| Crystal | Theory | Remark | Zone-center TO phonon frequency [1/cm] |
|---|---|---|---|
| tetragonal bismuth oxybromide | revPBE | it relaxed far from the starting structure; the highest polar mode's | 467 |
| xenotime thulium phosphate | RPBE | the highest polar mode's | 998 |
| beta-triniobium octabromide | RPBE | it relaxed far from the starting structure; the highest polar mode's | 285 |
| T′-neodymium cuprate | PBE0 | the highest polar mode's | 521 |